Computed values

Calculations on a complex of substitutional gold and the fluorine interstitial (Au_Si–F_i) in c-Si (charge +1, spin 1/2, about Cs symmetry, nucleus: Si with 4 Si at 2.34 to 2.37 Å, 5.6 Å from the atom with the most spin) with DD-PBE0 on HSE06 geometries yield a spin-up minus spin-down electron count in the atom's Voronoi cell of 0.009 electrons.